First-principles data

| formula | space group | functional | result |
|---|---|---|---|
| Sr2Sc14Hf13Nb3N32 | R-3m, No. 166 | a learned potential, on a structure that the potential relaxed and DFT didn't | volume by a learned potential, on a structure that it relaxed and DFT didn't 11.57 Å³ per atom; formation energy by a learned potential, on a structure that it relaxed and DFT didn't -1.877 eV per atom; energy above rivals by a learned potential, on a structure that it relaxed and DFT didn't 75 meV per atom |
| Bi2CuO4 | Pbam | HSE06 | calculated least direct gap 3.12 eV |